Simulation summary

Nb3B2 (P4/mbm), +1% uniaxial strain along [110] by r²SCAN => cell length a 6.229 angstrom, c-axis length 3.284 angstrom, ρ<sub>calc</sub> 7.829 g/cm³, mean nearest-neighbour distance 2.232 angstrom, shortest Nb–neighbor distance in the first coordination shell 2.451 angstrom, d<sub>max</sub> from Nb to its first coordination shell 2.828 angstrom; vs observed: unstrained Nb3B2 (P4/mbm): density = 8 g/cm³ (X-ray); unstrained Nb3B2 (tetragonal, P4/mbm): a = 6.185, c = 3.28 Å
BaMn<sub>2</sub>Sn<sub>2</sub> (I4/mmm) by MACE-MPA-0 (machine-learned potential) => ΔH<sub>f</sub> -0.17 eV/atom
Ca<sub>2</sub>CoRh<sub>3</sub> (R-3m) by GGA-PBEsol => ρ<sub>calc</sub> 7.404 g/cm³, mean nearest-neighbour distance 2.692 angstrom, cell length a 5.337 angstrom, c-axis length 12.21 angstrom, Co-site bond length averaged over the 6 nearest neighbours 2.553 angstrom
Cd<sub>3</sub>Mg<sub>3</sub>S<sub>4</sub>Se<sub>2</sub> (C2/m) by PBEsol+D3 => volume 19.3 A^3/atom
ordered Ta<sub>0.5</sub>Nb<sub>0.5</sub>NiSi (Pmn2<sub>1</sub>), at 8 GPa by r²SCAN => calculated energy band gap 0.00 eV
Sc<sub>2</sub>SbS (R-3m) by WC (remark: doubtful: it includes the strain energy of another functional's geometry) => ΔH<sub>f</sub> -1.46 eV/atom
Rh2Pt7 (Fmmm) by AM05 => calculated energy band gap 0.00 eV
C<sub>10</sub>H<sub>18</sub>Br<sub>2</sub>N<sub>4</sub>Se<sub>2</sub>Sn (P-1) by r²SCAN+D3(BJ) => ρ<sub>calc</sub> 2.483 g/cm³, mean nearest-neighbour distance 1.226 angstrom, cell length a 6.989 angstrom, length of lattice vector b 7.352 angstrom, c-axis length 8.685 angstrom, first-shell ⟨d⟩ at the Se site 1.857 angstrom
Sr<sub>2</sub>Ca<sub>2</sub>Sb<sub>2</sub>S (I4/mmm) by HSE => ρ<sub>calc</sub> 3.815 g/cm³, mean nearest-neighbour distance 2.922 angstrom, cell length a 5.190 angstrom, c-axis length 17.16 angstrom, S-site bond length averaged over the 4 nearest neighbours 2.595 angstrom
Ag<sub>5</sub>SbO<sub>4</sub>Se (P4/nmm) by GGA-PBEsol => volume 16.6 A^3/atom
C<sub>8</sub>H<sub>12</sub>N<sub>4</sub> (P-1), at 1 GPa by PET-OMAD-S+D3(BJ) (machine-learned potential) (remark: without LO-TO splitting) => highest optical phonon frequency at Γ 3084 cm⁻¹
Be5Fe (F-43m), -1.5% uniaxial strain along [001] by LDA => net magnetic moment μ 0.19 Bohr magnetons per atom
FeV<sub>2</sub>InN (P4/mmm) by AM05 => calculated energy band gap 0.00 eV
Ga<sub>4</sub>NP<sub>2</sub>As (Cm), +3% uniaxial strain along [001] by PET-OMat-S (machine-learned potential) => volume 19.2 A^3/atom
UAsTe (P4/nmm) by r²SCAN => aggregate shear-wave velocity V<sub>S</sub> 2.064 km s⁻¹, θ<sub>D</sub> from elastic constants 230.2 K
lanthanum zirconate (Fd-3m), -2% biaxial strain in the (001) plane by HLE16 (remark: doubtful) => hole conductivity effective mass (directional harmonic mean) 0.957 m₀
Fe<sub>6</sub>IrPtAl<sub>8</sub> (I4/mmm) by GGA-PBEsol => cell length a 5.788 angstrom, c-axis length 11.52 angstrom, ρ<sub>calc</sub> 8.072 g/cm³, mean nearest-neighbour distance 2.483 angstrom
Na<sub>5</sub>HF<sub>4</sub> (C2/m), +1% biaxial strain in the (010) plane by HSE => volume 12.9 A^3/atom
MoRuSi (Pnma) by GGA-PBEsol => θ<sub>D</sub> from elastic constants 424.4 K
NTe (Cmcm) by optB88-vdW => electronic DOS in a window of about ±0.2 eV centered on the Fermi energy 0.231 states/eV per atom, average electron speed at the Fermi level 7.655 10⁵ m/s
Pd2AuAgSn4 (P-3m1), +0.5% uniaxial strain along [0001] by LDA => electronic DOS in a window of about ±0.2 eV centered on the Fermi energy 0.373 states/eV per atom
LaYBi<sub>2</sub> (P4/mmm) by LDA (remark: without LO-TO splitting) => highest optical phonon frequency at Γ 143 cm⁻¹
zinc telluride (P6<sub>3</sub>/mmc), started as Cmcm by PET-MAD-S 1.6 (machine-learned potential) => energy relative to the P63/mmc phase 0.00 meV atom⁻¹
LaPtAu<sub>2</sub> (C2/c), +0.8% uniaxial strain along [100] by r²SCAN => cell length a 5.386 angstrom, length of lattice vector b 13.74 angstrom, c-axis length 5.337 angstrom, ρ<sub>calc</sub> 13.93 g/cm³, mean nearest-neighbour distance 2.817 angstrom, shortest Pt–neighbor distance in the first coordination shell 2.744 angstrom